formula, case, theory, remark, result
gas-phase reaction PtCl2(cod) → PtCl(cod) + Cl, "cod: 1,5-cyclooctadiene", a collision-limit estimate on ωB97M(2)//PBE0-D3(BJ), not checked against measurements, log10 of an upper bound on the high-pressure rate constant in s⁻¹ (200 °C) -22.1; log10 of an upper bound on the high-pressure rate constant in s⁻¹ (300 °C) -15.1; log10 of an upper bound on the high-pressure rate constant in s⁻¹ (400 °C) -10.2
monoclinic zirconium oxide, "pair made of an interstitial H atom and an O vacancy defect, q = -1, 4-fold coordinated O site, host O–Zr bond lengths 2.15–2.27 Å", r²SCAN, such values missed their lab check, "initial-state O 1s binding-energy shift from the perfect crystal (one atom 3.1 Å from the defect's centre) -0.17 eV; initial-state O 1s binding-energy shift from the perfect crystal (one atom 3.2 Å from the defect's centre, the lower in value of 2 sorts there) -0.23 eV; initial-state O 1s binding-energy shift from the perfect crystal (one atom 3.2 Å from the defect's centre, the higher in value of 2 sorts there) -0.10 eV; initial-state O 1s binding-energy shift from the perfect crystal (one atom 3.4 Å from the defect's centre) -0.10 eV; initial-state O 1s binding-energy shift from the perfect crystal (one atom 3.7 Å from the defect's centre) -0.24 eV; initial-state O 1s binding-energy shift from the perfect crystal (mean over 2 atoms 4.0 Å from the defect's centre) -0.26 eV"
amorphous Ga2O3, "Ga atom (bonded to 4 O at 1.83 to 1.87 Å) (the 2nd highest in coupling of 3 such), pristine, quenched model 4", LAK on r²SCAN geometries, such values missed their lab check; a learned potential made the glass, quadrupole coupling C_Q of ⁷¹Ga 13.4 MHz
a shorted capacitor of tetragonal (P4mm) BaTiO3 (001) between Pd(001) electrodes, "16 cation planes thick, ending in TiO2 below and BaO above, fcc Pd strained to fit the film, abrupt single-domain model, polarized toward the top interface", PBEsol with a finer k-mesh on r²SCAN+rVV10 geometries, the same calculation in HSE06 missed its lab check, electron barrier (interface that the polarization points away from) 0.43 eV; electron barrier (interface that the polarization points toward) 0.61 eV; hole barrier (interface that the polarization points away from) 1.40 eV; hole barrier (interface that the polarization points toward) 1.22 eV
amorphous In-Ga-Zn oxide (In:Ga:Zn = 2:1:2), "Zn atom (neighbours O at 1.93, 1.95, 1.95 and 2.05 Å; nearest metal Zn at 2.78 Å), defect-free, quenched sample 4", LAK ΔSCF on r²SCAN geometries, not checked against measurements; a learned potential made the glass, core-level Zn 2p binding-energy shift (relative to its element's mean in the defect-free film) 0.08 eV
dissociation of adsorbed NH2NH into adsorbed NH2N and H on Mo/N-terminated β-Mo2N(001), -, RPBE//rev-vdW-DF2, not checked against measurements, reaction energy (each species adsorbed separately) -0.02 eV
"ZrO2 in the tetragonal P42/nmc structure with Ba replacing 6.25% of the cations, charge-balanced by vacancies on 3.12% of the O sites", "film constrained in plane to the (001) net of the polar phase, biaxially strained by 0%, own lowest-energy orientation, alloy modeled by one Zr30Ba2O62 SQS", r²SCAN, "not checked against measurements; the tetragonal cell is distorted, and is tetragonal only on average", mean optical permittivity 4.99
α-cristobalite SiO2(101) with 4.9 single silanols per nm², "etch step (*O)3HfF + HF(g) + H2O(g) → (*O)2HfF2···*OH + H2O(g) (HF adding across the Hf-O back bond, with H2O as the proton's relay; Hf in place of the reacting Si atom), 1.63 nm² cell", HSE06-D3(BJ)//r²SCAN+rVV10, r2SCAN+rVV10 missed its lab check on barriers; a better way to the gas may need less; no saddle was found, "overall barrier (largest rise from any state to a later one, desorption included) 0.82 eV"